{"compound": "α-cristobalite SiO2(101) with 4.9 single silanols per nm²", "system": "band of the torsion of OH bonded to Ge (mixed with the torsion of OH bonded to Si; the lower in wavenumber of 2 such; one mode per cell) at the reacting site after the step Ge-O-H* + Hf(NMe2)4 → Ge-O-Hf(NMe2)3* + HNMe2 (earlier: GeCl4 binds at O-H and loses Cl as HCl, then H2O replaces the grafted group's Cl with OH, releasing HCl (three times)), 1.6 nm² cell", "method": "rev-vdW-DF2", "remark": "such values missed their lab check in r2SCAN+rVV10; the product may have lower forms; less sure, as it couples to atoms that were held", "harmonic normal-mode frequency [cm^-1]": 549}